First-principles data

DFT-PBEsol predicts that spinel CdCr$_2$O$_4$ (Fd$\bar{3}$m) (remark: the highest polar mode's) has a Γ-point TO mode frequency of 582 cm-1. In experiments on ITl (Pm-3m), the zone-centre TO phonon is 52 cm⁻¹ (CsCl type). PET-OMAD, harmonic, on a structure that the potential relaxed and DFT didn't gives CsCl-type ITl a Γ-point TO mode frequency of 30.0 cm-1. Experimentally, PbTe (Fm-3m) has a zone-centre TO phonon of 32 cm⁻¹. optB88-vdW predicts that rock-salt PbTe (Fm-3m) has a Γ-point TO mode frequency of 31.7 cm-1. PBE0 predicts that tetragonal O$_4$PTb (remark: the highest polar mode's) has a Γ-point TO mode frequency of 1071 cm-1. When EuTe (Fm-3m) is measured, the zone-centre TO phonon is 102.3 cm⁻¹ (IR measurements). DFT-r2SCAN gives rock-salt EuTe a Γ-point TO mode frequency of 110 cm-1. In the lab, PbSe (Fm-3m) shows a zone-centre TO phonon of 44 cm⁻¹ (300 K). r2SCANh predicts that rock-salt PbSe has a Γ-point TO mode frequency of 21.8 cm-1. Experiment gives CdSe (P63mc) a zone-centre TO phonon of 166 cm⁻¹ (wurtzite, single crystal, A1). PBE0 predicts that cadmoselite (CdSe) (remark: the highest polar mode's) has a Γ-point TO mode frequency of 165 cm-1. In the lab, HgTe (F-43m) shows a zone-centre TO phonon of 116 cm⁻¹. PET-OMat, harmonic, on a structure that the potential relaxed and DFT didn't gives HgTe (F-43m) a Γ-point TO mode frequency of 102 cm-1. Measurements on F2Sr (Fm-3m) find a zone-centre TO phonon of 217 cm⁻¹ (fluorite, F1u mode, infrared). PBE0 gives cubic F$_2$Sr a Γ-point TO mode frequency of 208 cm-1. Measurements on InP (F-43m) find a zone-centre TO phonon of 307 cm⁻¹ (300 K). PET-OMAD, harmonic, on a structure that the potential relaxed and DFT didn't predicts that zinc-blende InP has a Γ-point TO mode frequency of 295 cm-1. When IK (Fm-3m) is measured, the zone-centre TO phonon is 101 cm⁻¹ (cubic). r2SCANh predicts that B1 IK has a Γ-point TO mode frequency of 100 cm-1. PBEsol+U, on the crystal relaxed again in that gives corundum-type Cr$_2$O$_3$ (remark: the highest polar mode's) a Γ-point TO mode frequency of 611 cm-1. In experiments on Ge (Fd-3m), the zone-centre TO phonon is 298 cm⁻¹ (diamond, 300 K, Raman) and the zone-centre LO phonon is 9.02 THz (diamond). PBE0 predicts that diamond-cubic Ge has a Γ-point TO mode frequency of 305 cm-1 and a Γ-point LO phonon wavenumber of 305 cm-1. revPBE gives Hf$_2$La$_2$O$_7$ pyrochlore (remark: the highest polar mode's) a Γ-point TO mode frequency of 464 cm-1. In the lab, MgS (Fm-3m) shows a zone-centre TO phonon of 237 cm⁻¹ (NaCl type). HSE06+D3 predicts that rock-salt MgS (Fm$\bar{3}$m) has a Γ-point TO mode frequency of 267 cm-1. r2SCANh gives tetragonal Na3PS4 (P-421c) (remark: the highest polar mode's) a Γ-point TO mode frequency of 571 cm-1. As measured, RbCl (Fm-3m) has a zone-centre TO phonon of 119 cm⁻¹ (far-infrared spectroscopy). optB88-vdW predicts that rock-salt RbCl (Fm-3m) has a Γ-point TO mode frequency of 126 cm-1. BLYP predicts that ZnMn2O4 (I41/amd) (remark: the highest polar mode's) has a Γ-point TO mode frequency of 558 cm-1. As measured, BrNa (Fm-3m) has a zone-centre TO phonon of 134 cm⁻¹ (infrared reflectivity oscillator fit). r2SCANh predicts that rock-salt BrNa has a Γ-point TO mode frequency of 138 cm-1. revPBE predicts that Ba3V2O8 (R-3m) (remark: the highest polar mode's) has a Γ-point TO mode frequency of 830 cm-1. HSE06+D3 gives spinel Co$_2$O$_4$Zn (remark: the highest polar mode's) a Γ-point TO mode frequency of 705 cm-1. Experimentally, SnTe (Fm-3m) has a zone-centre TO phonon of 3.2 meV (rock salt, 4 K). DFT-HSE06 gives cubic SnTe (remark: negative for an imaginary frequency, so the structure is unstable in this method) a Γ-point TO mode frequency of -49.3 cm-1. PBE+D3 predicts that Ruddlesden-Popper Sr2TiO4 (I4/mmm) (remark: the highest polar mode's) has a Γ-point TO mode frequency of 541 cm-1. When BaF2 (Fm-3m) is measured, the zone-centre TO phonon is 184 cm⁻¹ (fluorite, 298 K). DFT-PBE gives cubic BaF$_2$ a Γ-point TO mode frequency of 164 cm-1. vdW-DF3-opt2 gives B1 LaS a Γ-point TO mode frequency of 266 cm-1. RPBE predicts that cubic O$_7$P$_2$Si (Pa$\bar{3}$) (remark: the highest polar mode's) has a Γ-point TO mode frequency of 1141 cm-1. DFT-PBE predicts that BiCu3S3 (P212121) (remark: the highest polar mode's) has a Γ-point TO mode frequency of 327 cm-1. DFT-PBE gives chalcostibite CuS$_2$Sb (remark: the highest polar mode's) a Γ-point TO mode frequency of 321 cm-1. r2SCAN+D4 predicts that orthorhombic Bi$_2$Nb$_2$O$_9$Sr (Cmc2$_1$) (remark: the highest polar mode's) has a Γ-point TO mode frequency of 891 cm-1. BLYP gives xenotime HoO$_4$P (remark: the highest polar mode's) a Γ-point TO mode frequency of 989 cm-1. r2SCAN0 gives rock-salt InTe a Γ-point TO mode frequency of 80.0 cm-1. PBE0 predicts that monoclinic S$_3$Zr (P2$_1$/m) (remark: the highest polar mode's) has a Γ-point TO mode frequency of 559 cm-1.